Computed values

compound & symmetry & functional & formation energy [eV per atom] \\
\hline
Sn$_3$Si$_5$C$_4$ & #6 & PBEsol & 0.6 \\